Simulation summary

compound; symmetry; functional; formation energy [eV/atom]
TlLi2NaF6; R3; r2SCAN meta-GGA; -2.67
HgLu2O4; C2/m; r2SCAN meta-GGA; -2.85
FeMgP; Pnma; r2SCAN meta-GGA; -0.47
IrCo3La8; Cm; r2SCAN meta-GGA; -0.07
La2B2C3; C2/m; r2SCAN meta-GGA; -0.41
Ga12CoLa4; Im-3m; r2SCAN meta-GGA; -0.52
AlB2-type lutetium diboride; -; r2SCAN meta-GGA; -0.77
ScNaPo2; R-3m; r2SCAN+rVV10; -1.12
C10H17ON; P1; r2SCAN+rVV10; -0.19
Zn2PrPN4; I-42m; r2SCAN meta-GGA; -0.85
Cu7Y4O16; P-1; r2SCAN meta-GGA; -1.86
SnAg6Sb; Pmm2; r2SCAN meta-GGA; 0.03
WCo; R-3m; r2SCAN meta-GGA; 0.09
Pd5TiSb; P4/mmm; r2SCAN meta-GGA; -0.54
InAu2Ba6; Immm; r2SCAN meta-GGA; -0.51
AlMg14Sb; Amm2; r2SCAN meta-GGA; -0.01